Simulation summary

When rutile-type zirconia (0 0 1) (4.8 Å film) is calculated with SevenNet-l3i5+D3(BJ) (machine-learned potential), the specific surface energy is 2.30 J/m2. As measured, ZrO2 (monoclinic, P21/c) has a mean surface energy of 3.4 J/m² (surface enthalpy, anhydrous surface, averaged over facets, calorimetry on nanoparticles).

We ran PBE on neutral Va$_{N}$ (next to 4 Nb and 2 V) in orthorhombic Nb$_2$VN$_3$ in Pmn2$_1$, no. 31 (24-atom cell) and found that its calculated HOMO-LUMO gap is 0.000 eV.